First-principles data

r²SCAN+U predicts that Ni2SrO4 [P21/m] has an other spins edge below the valence band top of 0.96 eV and an other spins edge above the conduction band bottom of 1.36 eV.